| Crystal | Case | Functional | Remark | Result |
|---|---|---|---|---|
| gaseous Hf(allyl)(NMe2)3 | name: (allyl)tris(dimethylamido)hafnium | B2GP-PLYP-D3(BJ)//ωB97X-D3(BJ) | not checked against measurements | vertical IE 7.24 eV; ionization energy (adiabatic) 6.62 eV; adiabatic electron affinity (EA_a) -0.01 eV; VDE of the anion 0.78 eV |
| gaseous W(CO)5(SMe2) | name: pentacarbonyl(dimethyl sulfide)tungsten | B2GP-PLYP-D3(BJ)//ωB97X-D3(BJ) | not checked against measurements | vertical IE 7.74 eV; ionization energy (adiabatic) 7.61 eV; vertical electron affinity (VEA) 0.16 eV; electron affinity (adiabatic, anion in loosely held pieces) 0.58 eV; VDE of the anionic complex of weakly interacting fragments 2.44 eV |
| gaseous Te(NEt2)(OH) | name: (diethylamido)(hydroxo)tellurium | CCSD(T)//ωB97X-D3(BJ) | not checked against measurements | vertical IE 8.02 eV; adiabatic electron affinity (EA_a) 0.63 eV; VDE of the anion 1.93 eV |
| gaseous HfCl4(NCMe) | name: (acetonitrile)tetrachlorohafnium | CCSD(T)//ωB97X-D3(BJ) | not checked against measurements | vertical IE 10.86 eV; ionization energy (adiabatic) 9.78 eV; vertical electron affinity (VEA) 0.17 eV; vertical detachment energy of the rearranged anion 3.47 eV |
| gaseous NiCl2(tmeda) | name: dichloro(tetramethylethylenediamine)nickel | B2GP-PLYP-D3(BJ)//ωB97X-D3(BJ) | not checked against measurements | vertical IE 8.82 eV; vertical electron affinity (VEA) 0.92 eV; adiabatic electron affinity (rearranged anion) 1.36 eV; vertical detachment energy of the rearranged anion 2.60 eV |
| gaseous MoCl2(PMe3) | name: dichloro(trimethylphosphine)molybdenum | CCSD(T)//ωB97X-D3(BJ) | not checked against measurements | vertical IE 7.35 eV; ionization energy (adiabatic) 6.93 eV; vertical electron affinity (VEA) 0.66 eV |
| gaseous PtF(acac) | name: (acetylacetonato)fluoroplatinum | PBE0-D3(BJ)//ωB97X-D3(BJ) | not checked against measurements | vertical IE 8.45 eV; ionization energy (adiabatic) 8.24 eV; vertical electron affinity (VEA) 1.38 eV; adiabatic electron affinity (EA_a) 1.80 eV; VDE of the anion 2.45 eV |
| gaseous SbMe2(NiPr2) | name: (diisopropylamido)dimethylantimony | PBE0-D3(BJ)//ωB97X-D3(BJ) | not checked against measurements | vertical IE 7.17 eV |
| gaseous Ti(NMe2)3(OSiH3) | name: tris(dimethylamido)(siloxo)titanium | PBE0-D3(BJ)//ωB97X-D3(BJ) | not checked against measurements | vertical IE 7.58 eV; ionization energy (adiabatic) 6.87 eV; adiabatic electron affinity (EA_a) 0.48 eV; VDE of the anion 1.16 eV |
| gaseous Cu(nacnac)(NCMe) | name: (acetonitrile)(N,N'-dimethyl-2,4-pentanediiminato)copper | ωB97M-V//ωB97X-D3(BJ) | not checked against measurements | vertical IE 6.51 eV; ionization energy (adiabatic, cation rearranged) 5.91 eV |
| gaseous W(CO)4(py) | name: tetracarbonyl(pyridine)tungsten | ωB97M-V//ωB97X-D3(BJ) | not checked against measurements | vertical IE 6.99 eV; vertical electron affinity (VEA) 1.10 eV; adiabatic electron affinity (EA_a) 1.50 eV; VDE of the anion 1.73 eV |
| gaseous NbCl5(SMe2) | name: pentachloro(dimethyl sulfide)niobium | PBE0-D3(BJ)//ωB97X-D3(BJ) | not checked against measurements | vertical IE 9.67 eV; vertical electron affinity (VEA) 2.50 eV; adiabatic electron affinity (EA_a) 2.89 eV; VDE of the anion 3.12 eV |
| gaseous HfCp(OH)2 | name: (cyclopentadienyl)dihydroxohafnium | CCSD(T)//ωB97X-D3(BJ) | not checked against measurements | vertical IE 5.94 eV; ionization energy (adiabatic) 5.89 eV; adiabatic electron affinity (EA_a) 0.25 eV; VDE of the anion 0.76 eV |
| gaseous FeCp(NH2) | name: amido(cyclopentadienyl)iron | CCSD(T)//ωB97X-D3(BJ) | not checked against measurements | vertical IE 7.59 eV |
| gaseous AsMe2(tBu) | name: (tert-butyl)dimethylarsine | CCSD(T)//ωB97X-D3(BJ) | - | vertical IE 8.33 eV; ionization energy (adiabatic) 7.73 eV |